First-principles data

Task: estimate the RPBE//rev-vdW-DF2 result for O3* on Rh(100) (remark: the same calculation in rev-vdW-DF2 missed its lab check; a stray imaginary mode, so a lower structure may lie near; some starts fell apart, so it may be short-lived).
Answer: E_ads (negative if bound) -2.12 eV and formation energy relative to H2O(g) and H2(g) 6.44 eV

Task: estimate the rev-vdW-DF2 result for Al(C2H5)2(MeCp) adsorbed on Al-terminated D023-ZrAl3(110) (remark: this method missed its lab check; some starts fell apart, so it may be short-lived).
Answer: E_ads (negative if bound) -1.21 eV and energy of formation from Al(s), CH4(g) and H2(g) 7.95 eV

Task: estimate the r²SCAN+rVV10//rev-vdW-DF2 result for CH3CH(CH3)OH adsorbed on a (0001) ruthenium surface already carrying 2.5 acetylacetonate groups per square nanometer (1.59 nm² cell, acac: acetylacetonate) (remark: the same calculation in rev-vdW-DF2 missed its lab check on clean surfaces).
Answer: E_ads (negative if bound) -0.88 eV

Task: estimate the rev-vdW-DF2 result for I atom adsorbed on Ir(111) at a F precoverage of 11.6 nm⁻² (1.03 nm² cell) (remark: this method missed its lab check on clean surfaces).
Answer: E_ads (negative if bound) -3.66 eV and adsorption energy relative to that on the clean surface (positive = destabilized) -0.54 eV